Computed values

## wurtzite GaN (space group P63mc), Li substitutional on Ga paired with a Mn substitutional on Ga, charge 0, Cs symmetry, local vibrational mode: the 5th highest of 7, in a phonon gap
DFT (r2SCAN) results
remark: its lab check passed, but had no case like this
harmonic frequency: 416 cm^-1
ω_harm (⁶Li substituted for ⁷Li at the defect Li): 425 cm^-1
harmonic vibrational frequency with one ¹⁴N atom 2.00 Å from the defect's Li replaced by ¹⁵N: 413 cm^-1

## A-type La2O3, Al substitutional on La paired with a N substitutional on O, in its lowest form at each charge
hybrid DFT (HSE06) results
remark: the supercell may bias an open shell's anisotropy; not checked against measurements
lowest principal value of the elastic dipole tensor for q = +4, E_F = E_VBM (positive = expansive): 1.7 eV
intermediate principal value of the elastic dipole tensor (positive = expansive) for charge state +4, Fermi level at the VBM: 6.8 eV
maximum principal elastic dipole, charge +4, E_F − E_VBM = 0 (positive for expansion): 15.3 eV